Calculated properties

When an O atom (neighbours Ga at 1.84 Å (which has 4 O), Zn at 1.89 Å (3 O), Zn at 2.03 Å (4 O); 3.07 Å from the defect) at interstitial H (charge 0; as H on metal; nearest metals Zn at 1.7 Å, Zn at 1.7 Å, Ga at 3.1 Å, Ga at 3.2 Å and Zn at 3.4 Å) in amorphous InGaZnO4 is calculated with LAK on r²SCAN geometries (remark: a learned potential made the glass; the structure isn't a minimum in HSE06; this form is never the stable one in HSE06), the ¹⁷O a_iso is -14.7 MHz, the smallest-magnitude ¹⁷O A-tensor principal component is -0.2 MHz, the ¹⁷O hyperfine coupling A_yy (intermediate-magnitude principal value) is -0.4 MHz and the largest-magnitude ¹⁷O A-tensor principal component is -43.6 MHz.